First-principles data

Compound & Space group & Theory & Electronic DOS in a window of about ±0.4 eV centered on the Fermi energy [states/eV per atom] \\
\hline
Co2 Ge2 Zr1 & I4/mmm & DFT (PBEsol) & 0.703 \\